Computed values

When the silver niobium sulfide AgNbS3 [R3, #146] (ordered, space group R3, 50% unlike pairs) is calculated with MACE-MPA-0 (machine-learned potential), the E_form is -0.52 eV atom⁻¹. When PtCuAl [F-43m] is calculated with PET-OMat-S (machine-learned potential), the E_form is -0.45 eV atom⁻¹. When Ba6GeN2Te [P-6m2, #187] is calculated with MACE-MPA-0 (machine-learned potential), the E_form is -0.71 eV atom⁻¹. We ran PBE+D3 on the magnesium zinc tin oxide MgZnSn2O6 [R3, #146] and found that its E_form is -1.86 eV atom⁻¹. We ran DFT (PBEsol) on alpha-Si3N4 [P31c] and found that its E_form is -1.17 eV atom⁻¹. In experiments on it, the formation enthalpy is -828.9 kJ/mol (α). When Hg4SSeTe2 [P1, #1] is calculated with PET-OMAD-S+D3(BJ) (machine-learned potential), the E_form is -0.10 eV atom⁻¹. When In3NAsSb [P3m1] is calculated with PET-MAD-S 1.6 (machine-learned potential), the E_form is 0.03 eV atom⁻¹. When the calcium samarium manganese oxide Ca3SmMn4O12 [Pm, #6] is calculated with PBE+U, the E_form is -2.65 eV atom⁻¹. When Ba2ZrPbO6 [P4/mmm] is calculated with WC, the E_form is -2.66 eV atom⁻¹. We ran DFT (PBE) on RuCo [R-3m] (remark: not the ground state; doubtful: it includes the strain energy of another functional's geometry) and found that its E_form is 0.21 eV atom⁻¹. When the yttrium cadmium silicide YCd2Si2 [P-3m1, #164] is calculated with DFT-LDA, the E_form is -0.20 eV atom⁻¹. We ran DFT (r2SCAN) on intermetallic AlCu [Pm-3m, #221] (initial space group P4/mmm) (remark: doubtful: it includes the strain energy of another functional's geometry) and found that its E_form is -0.17 eV atom⁻¹. When AlCu (C2/m) is measured, the formation enthalpy is -9.8 kcal/mol (298 K). When intermetallic RhCoNi2 [C2/m, #12] is calculated with DFT (PBE) (remark: doubtful: it includes the strain energy of another functional's geometry), the E_form is 0.05 eV atom⁻¹. When the indium copper oxide InCu3O2 [Pmma, #51] is calculated with DFT (PBE), the E_form is -0.39 eV atom⁻¹. When the magnesium hafnium titanium oxide Mg4HfTiO8 [P2221, #17] is calculated with SevenNet-0 (machine-learned potential), the E_form is -3.00 eV atom⁻¹. When the chromium niobium oxide CrNb2O7 [Cm, #8] is calculated with PBE+U, the E_form is -2.69 eV atom⁻¹. When AgC12 [P6/mmm] is calculated with DFT (r2SCAN) (remark: doubtful: it includes the strain energy of another functional's geometry), the E_form is 0.08 eV atom⁻¹. When Fe2AuGe2 [Pmma] is calculated with DFT (PBE), the E_form is 0.00 eV atom⁻¹. When SrPbS3 [R3m] is calculated with DFT (PBE) (remark: doubtful: it includes the strain energy of another functional's geometry), the E_form is -0.71 eV atom⁻¹. We ran DFT (r2SCAN) on intermetallic Pt4CoAl3 [P3m1, #156] (remark: doubtful: it includes the strain energy of another functional's geometry) and found that its E_form is -0.56 eV atom⁻¹. When C2N3Nb4V [Cm, #8] is calculated with DFT (PBEsol), the E_form is -0.97 eV atom⁻¹. We ran DFT (r2SCAN) on Ga6O [R-3m] and found that its E_form is -0.38 eV atom⁻¹. We ran DFT (PBE) on intermetallic TiWIr2 [P4/mmm, #123] (remark: doubtful: it includes the strain energy of another functional's geometry) and found that its E_form is -0.52 eV atom⁻¹. When Mo2SSe2Te [P3m1] (P3m1 order with 4% unlike pairs) is calculated with PET-OMAD-S (machine-learned potential) (remark: doubtful: it includes the strain energy of another functional's geometry), the E_form is -0.63 eV atom⁻¹. When BGaNP [Amm2, #38] is calculated with rVV10, the E_form is 0.19 eV atom⁻¹. We ran DFT (PBE) on MnGa2SnO6 [P-6m2] (remark: doubtful: it includes the strain energy of another functional's geometry) and found that its E_form is -1.34 eV atom⁻¹. When the yttrium scandium indium nitride YScInN3 [Imm2, #44] is calculated with DFT (PBEsol), the E_form is -1.23 eV atom⁻¹. We ran DFT (r2SCAN) on B2LaScSe6 [R-3, #148] and found that its E_form is -1.06 eV atom⁻¹. We ran r2SCAN+rVV10 on MoS3TeV [Pmn21, #31] (remark: doubtful: it includes the strain energy of another functional's geometry) and found that its E_form is -0.84 eV atom⁻¹. When AsFHg2 [P-6m2, #187] is calculated with DFT (PBE), the E_form is -0.50 eV atom⁻¹. We ran SevenNet-l3i5 (machine-learned potential) on alpha-OTi and found that its E_form is -2.50 eV atom⁻¹. Experiment gives OTi (C2/m) a formation enthalpy of -542.7 kJ/mol (monoclinic, 298 K). We ran DFT (PBE) on Pb2ZrHfO6 [P4/mmm] and found that its E_form is -2.48 eV atom⁻¹.